DFT results

crystal & theory & remark & energy change on adsorbing an isolated atom on the surface (negative if bound) [eV] \\
\hline
adsorbed Ag monomer on Cu(110) stretched biaxially by 3% & DFT-PBEsol & the same calculation in r2SCAN+rVV10 missed its lab check on metal adatoms & -3.099 \\